First-principles data

[r2SCAN+rVV10] Si(100)-(2×1), with one H on each dimer atom, etch step (*Si)SiH3 + H(g) → *Si• + SiH4(g) (H• breaking the last Si-Si back bond; once the site has reacted with 2 H2), 1.18 nm² cell (remark: not checked against measurements): energy of reaction between the separated reactants and the separated products = -1.41 eV, reaction energy before product desorption, relative to the separated reactants = -1.66 eV, desorption energy of the volatile product = 0.25 eV
[r2SCAN+rVV10//rev-vdW-DF2] breakdown of CH3N(C)CH already adsorbed on cobalt (0001) into CH3NC* and CH* (remark: not checked against measurements): reaction energy with each species adsorbed separately = -0.38 eV
[PBE0-D3(BJ) on r2SCAN+rVV10 geometries] Si-rich hydrogenated amorphous silicon nitride (a-SiN:H, 13 at.% H, Si52N56H16 supercell), reaction Si-N + H2 → Si-H + H-N of one molecule with one Si-N bond, at one 1.79 Å bond picked as typical, with the attacked Si bonded to 1 H, 2 N and 1 Si, and the leaving N to 3 Si at angles of 108° and 115° to the bond (remark: the same calculation in r2SCAN+rVV10 missed its lab check on reaction energies; the glass is a bond-switching model): energy of reaction from the separated gas molecule and glass, negative when energetically favored = 0.88 eV
[r2SCAN+rVV10//rev-vdW-DF2] the reaction CH3C(C)CCH3* → CH3C(C)CCH2* + H* on Ru(0001) (remark: not checked against measurements): reaction energy with each species adsorbed separately = -0.35 eV
[r2SCAN+rVV10//rev-vdW-DF2] CH2NH2(ads) → CH2NH(ads) + H(ads) on NiSi(111) with mixed Ni/Si termination (remark: not checked against measurements): reaction energy with each species adsorbed separately = -0.72 eV
[optB88-vdW//rev-vdW-DF2] dissociation of adsorbed H2O into adsorbed OH and H on Cu(111) (remark: not checked against measurements): reaction energy with each species adsorbed separately = 0.02 eV
[HSE06-D3(BJ)//r2SCAN+rVV10] methylated amorphous SiO2 with 2.8 Si-CH3/nm² and 1.4 OH/nm² (model of SiOCH), reaction O-H* + butanal → O-(butanal·H)*, surface cell area 1.45 nm² (remark: not checked against measurements; one patch of a glass that a learned potential made; the slab may have a lower form): energy change of reaction from isolated reactants to adsorbed products = -0.90 eV
[RPBE//r2SCAN+rVV10] 4H-SiC(0001) with bilayer-height steps and H termination away from the reaction site, reaction SiH3* + H* → SiH2* + H2(g) (elimination from an adsorbed fragment; the group's H leaves with the other site's H, and its Si atom bonds to that site) at an atom of a step's edge and the lower terrace's nearest (C-SiH3 and Si-H), 2.62 nm² supercell (remark: not checked against measurements): reaction energy to the separated products = 0.42 eV, reaction energy to the adsorbed products, before desorption = 0.43 eV, desorption energy of the gas-phase product = -0.01 eV
[rev-vdW-DF2] conversion of adsorbed Rh(CH2CHCH2)2 and adsorbed hydrogen into adsorbed Rh(CH2CHCH2) and adsorbed CH3CHCH2 on Rh(211) (remark: this method puts whole depositions too far uphill): reaction energy with each species adsorbed separately = -0.09 eV
[RPBE//rev-vdW-DF2] surface reaction RuO3(OH)_ads + H_ads → RuO3_ads + H2O_ads on Al-terminated RuAl(100) (remark: this method puts whole depositions too far uphill): reaction energy with each species adsorbed separately = 1.03 eV
[optB88-vdW//r2SCAN+rVV10] amorphous HfO2 with 6.7 OH per nm², reaction AsH3 → AsH2* + H*, 1.19 nm² cell (remark: not checked against measurements; one patch of a glass that a learned potential made): energy change of reaction from isolated reactants to adsorbed products = 1.32 eV
[HSE06-D3(BJ)//r2SCAN+rVV10] Cu2O(100) surface bearing 5.6 bridging OH groups per nm², representing the native oxide of copper, reaction BuPO3H2 → O2P(OH)Bu* + H* (by O-H scission; BuPO3H2 = butylphosphonic acid), surface cell area 1.43 nm² (remark: not checked against measurements): energy change of reaction from isolated reactants to adsorbed products = -1.50 eV
[rev-vdW-DF2//r2SCAN+rVV10] mono-Cl-terminated Ge(111), one Cl per top-layer Ge, etch step Cl2(g) → Cl (near the surface, with no covalent bond to it) + Cl (on its neighbour Ge), with the surface's Ge-Ge parted (the first reaction of Cl2 near the Ge-Ge back bond of (*Ge)3GeCl), 1.25 nm² supercell (remark: not checked against measurements; its electronic state is in doubt): reaction energy relative to the separated reactants = 0.97 eV
[RPBE//rev-vdW-DF2] CH2CC* → CHCC* + H* on the Si-terminated CoSi2(111) surface (remark: not checked against measurements): reaction energy with each species adsorbed separately = 0.43 eV
[optB88-vdW//rev-vdW-DF2] the reaction Mo(N(CH3)2)4* → Mo(N(CH3)2)3* + N(CH3)2* on Mo(111) (remark: this method puts whole depositions too far uphill): reaction energy with each species adsorbed separately = -3.07 eV
[r2SCAN+rVV10] clean W(110), reaction Hf(OiPr)4 → Hf(OiPr)3* + OiPr* (Hf(OiPr)4 = tetraisopropoxohafnium) at a full inhibitor layer of bis(dimethylamino)dimethylsilane (bound by SiMe2(NMe2)2 → SiC4H12N* + C2H6N*; 1.3 per nm²), surface cell area 1.48 nm² (remark: not checked against measurements; the inhibitors move aside, over an unknown barrier): energy change of reaction from isolated reactants to adsorbed products = 0.05 eV